HSE06 predicts that Ag substituting for Pt in YPt2Cu (P4/mmm) (1 in 16) (remark: doubtful) has a ΔE_sub of 2.0 eV. LDA predicts that Sb substituting for P (site 3 of 3) in In5AlP3As3 (P1) (1 in 6) (remark: doubtful: it includes the strain energy of another functional's geometry) has a ΔE_sub of 0.7 eV.